Computed values

formula & symmetry & functional & result \\
\hline
C2 Hf2 Sb1 Ta1 & P6₃/mmc & r2SCAN & volume per atom 15 Å³/atom \\
Rh2 Y1 & P6₃/mmc & RPBE & N adsorption energy (RPBE) -0.71 eV \\